Within the study of a defect (r2SCAN, against HSE06's band edges), Sc in an interstitial position (Sc_i) in gamma-TeO2 (P2_12_12_1) is found to have a formation energy of the defect with the Fermi level at mid-gap, under growth conditions that favour it of 3.29 eV and a ΔEf of the interstitial (EF at mid-gap, μ of the pure element) of -4.31 eV.

Cu on Ga's site in wurtzite GaN (P63mc) was studied in the study of a defect (r2SCAN, against HSE06's band edges), where its formation energy of the defect with the Fermi level at mid-gap, under growth conditions that favour it equals 3.91 eV.

H in an interstitial position (H_i) in galena (PbS) (Fm-3m) was studied in the study of a defect (r2SCAN+rVV10, against HSE06's band edges), where its formation energy of the defect with the Fermi level at mid-gap, under growth conditions that favour it equals 1.57 eV.

Interstitial Co in CuIn2AsS2 (I-4m2) was studied in the study of a defect (r2SCAN, against HSE06's band edges), where its formation energy of the defect with the Fermi level at mid-gap, under growth conditions that favour it equals 1.43 eV and its ΔEf of the interstitial (EF at mid-gap, μ of the pure element) equals 1.43 eV.

Mn on the Sn site (Mn_Sn) in orthorhombic SnMgAsP (I2_12_12_1) was studied in the study of a defect (r2SCAN+rVV10, against HSE06's band edges), where its formation energy of the defect with the Fermi level at mid-gap, under growth conditions that favour it equals 1.91 eV.

Co in an interstitial position (Co_i) in orthorhombic SiB3 (Imma) was studied in the study of a defect (r2SCAN, against HSE06's band edges), where its formation energy of the defect with the Fermi level at mid-gap, under growth conditions that favour it equals 1.79 eV and its ΔEf of the interstitial (EF at mid-gap, μ of the pure element) equals 0.93 eV.

Within the study of a defect (r2SCAN, against HSE06's band edges), Al in an interstitial position (Al_i) in orthorhombic GeO (P2_12_12_1) is found to have a formation energy of the defect with the Fermi level at mid-gap, under growth conditions that favour it of 4.62 eV and a ΔEf of the interstitial (EF at mid-gap, μ of the pure element) of 0.39 eV.

Within the study of a defect (r2SCAN+rVV10, against HSE06's band edges), C in an interstitial position (C_i) in cristobalite-like GeSe2 (I-42d) is found to have a formation energy of the defect with the Fermi level at mid-gap, under growth conditions that favour it of 2.98 eV and a ΔEf of the interstitial (EF at mid-gap, μ of the pure element) of 2.98 eV.

Within the study of a defect (r2SCAN, against HSE06's band edges, with one trapped carrier's self-interaction removed), Ga on the Zr site (Ga_Zr) in orthorhombic Ti2ZrPb3O9 (Pmm2) is found to have a formation energy of the defect with the Fermi level at mid-gap, under growth conditions that favour it of -0.27 eV.

Within the study of a defect (r2SCAN+rVV10, against HSE06's band edges), B on Cd's site in Cd2ZnTe3 (Cc) is found to have a formation energy of the defect with the Fermi level at mid-gap, under growth conditions that favour it of 2.01 eV and a formation energy of the defect on its preferred site (Fermi level at midgap, most favourable chemical potentials) of 2.01 eV.

Interstitial Ni in AgCu2SbSe4 (I-42m) was studied in the study of a defect (r2SCAN, against HSE06's band edges), where its formation energy of the defect with the Fermi level at mid-gap, under growth conditions that favour it equals 1.16 eV and its ΔEf of the interstitial (EF at mid-gap, μ of the pure element) equals 0.57 eV.

Within the study of a defect (r2SCAN+rVV10, against HSE06's band edges), Mg on the Ga site (Mg_Ga) in delta-GaSe is found to have a formation energy of the defect with the Fermi level at mid-gap, under growth conditions that favour it of 0.92 eV.

Within the study of a defect (r2SCAN+rVV10, against HSE06's band edges), Cd in an interstitial position (Cd_i) in tetragonal BiGa2P (I-42d) is found to have a formation energy of the defect with the Fermi level at mid-gap, under growth conditions that favour it of 2.19 eV and a ΔEf of the interstitial (EF at mid-gap, μ of the pure element) of 2.19 eV.

Cr on In's site in wurtzite InSb (P63mc) was studied in the study of a defect (r2SCAN+rVV10, against HSE06's band edges), where its formation energy of the defect with the Fermi level at mid-gap, under growth conditions that favour it equals 1.38 eV.

P on S's site in CaGa2S4 (P21/c) was studied in the study of a defect (r2SCAN, against HSE06's band edges), where its formation energy of the defect with the Fermi level at mid-gap, under growth conditions that favour it equals 1.53 eV.

Ti on Ga's site in GaAlSb2 (R3m) was studied in the study of a defect (r2SCAN, against HSE06's band edges), where its formation energy of the defect with the Fermi level at mid-gap, under growth conditions that favour it equals 1.57 eV and its formation energy of the defect on its preferred site (Fermi level at midgap, most favourable chemical potentials) equals 1.57 eV.

Within the study of a defect (r2SCAN, against HSE06's band edges), interstitial Li in ScGa3N4 (Cm) is found to have a formation energy of the defect with the Fermi level at mid-gap, under growth conditions that favour it of 0.06 eV and a ΔEf of the interstitial (EF at mid-gap, μ of the pure element) of -0.48 eV.

Within the study of a defect (r2SCAN, against HSE06's band edges, with one trapped carrier's self-interaction removed), Na on the Sr site (Na_Sr) in rhombohedral MoSr3O6 (R-3) is found to have a formation energy of the defect with the Fermi level at mid-gap, under growth conditions that favour it of 0.75 eV.

A native Cd interstitial (Cd_i) in tetragonal AlCd2AgTe4 (I-42m) was studied in the study of a defect (r2SCAN+rVV10, against HSE06's band edges), where its formation energy of the defect with the Fermi level at mid-gap, under growth conditions that favour it equals 2.24 eV and its ΔEf of the interstitial (EF at mid-gap, μ of the pure element) equals 1.54 eV.

Ge on the Se site (Ge_Se) in monoclinic Cd2HgSe3 (Cc) was studied in the study of a defect (r2SCAN+rVV10, against HSE06's band edges), where its formation energy of the defect with the Fermi level at mid-gap, under growth conditions that favour it equals 1.71 eV and its formation energy of the defect on its preferred site (Fermi level at midgap, most favourable chemical potentials) equals 1.71 eV.

Within the study of a defect (r2SCAN, against HSE06's band edges), interstitial Be in InAlN2 (Pmc21) is found to have a formation energy of the defect with the Fermi level at mid-gap, under growth conditions that favour it of 1.27 eV and a ΔEf of the interstitial (EF at mid-gap, μ of the pure element) of -0.62 eV.

Co in an interstitial position (Co_i) in rhombohedral ScLa3O6 (R-3) was studied in the study of a defect (r2SCAN, against HSE06's band edges), where its formation energy of the defect with the Fermi level at mid-gap, under growth conditions that favour it equals 2.13 eV and its ΔEf of the interstitial (EF at mid-gap, μ of the pure element) equals 2.13 eV.

Be in an interstitial position (Be_i) in cubic GaIn7P8 (F-43m) was studied in the study of a defect (r2SCAN+rVV10, against HSE06's band edges), where its formation energy of the defect with the Fermi level at mid-gap, under growth conditions that favour it equals 1.59 eV and its ΔEf of the interstitial (EF at mid-gap, μ of the pure element) equals 1.51 eV.

Sn on the In site (Sn_In) in tetragonal In2SbP (I-42d) was studied in the study of a defect (r2SCAN+rVV10, against HSE06's band edges), where its formation energy of the defect with the Fermi level at mid-gap, under growth conditions that favour it equals 0.13 eV.

Na in an interstitial position (Na_i) in pretulite (ScPO4) was studied in the study of a defect (r2SCAN, against HSE06's band edges), where its formation energy of the defect with the Fermi level at mid-gap, under growth conditions that favour it equals 2.19 eV and its ΔEf of the interstitial (EF at mid-gap, μ of the pure element) equals 0.63 eV.

Interstitial Al in Hf3ZrO8 (P-1) was studied in the study of a defect (r2SCAN, against HSE06's band edges), where its formation energy of the defect with the Fermi level at mid-gap, under growth conditions that favour it equals -0.19 eV and its ΔEf of the interstitial (EF at mid-gap, μ of the pure element) equals -0.67 eV.

Within the study of a defect (r2SCAN, against HSE06's band edges), interstitial Br in FeGeSi30 (P1) is found to have a formation energy of the defect with the Fermi level at mid-gap, under growth conditions that favour it of 2.34 eV and a ΔEf of the interstitial (EF at mid-gap, μ of the pure element) of 1.19 eV.

Within the study of a defect (r2SCAN+rVV10, against HSE06's band edges), C on N's site in Sr3GeN3 (R-3) is found to have a formation energy of the defect with the Fermi level at mid-gap, under growth conditions that favour it of 2.53 eV.

Within the study of a defect (r2SCAN, against HSE06's band edges), Zn on B's site in AgBS2 (I-42d) is found to have a formation energy of the defect with the Fermi level at mid-gap, under growth conditions that favour it of -0.11 eV.

Within the study of a defect (r2SCAN, against HSE06's band edges), Tl in an interstitial position (Tl_i) in tetragonal TiZr3Pb4O12 (I4mm) is found to have a formation energy of the defect with the Fermi level at mid-gap, under growth conditions that favour it of 2.70 eV and a ΔEf of the interstitial (EF at mid-gap, μ of the pure element) of 2.70 eV.

Within the study of a defect (r2SCAN+rVV10, against HSE06's band edges), S in an interstitial position (S_i) in trigonal WN18 (P-3) is found to have a formation energy of the defect with the Fermi level at mid-gap, under growth conditions that favour it of 0.76 eV and a ΔEf of the interstitial (EF at mid-gap, μ of the pure element) of 0.16 eV.

Interstitial Al in Ag2MgGeSe4 (I-4) was studied in the study of a defect (r2SCAN+rVV10, against HSE06's band edges), where its formation energy of the defect with the Fermi level at mid-gap, under growth conditions that favour it equals 2.97 eV and its ΔEf of the interstitial (EF at mid-gap, μ of the pure element) equals 0.99 eV.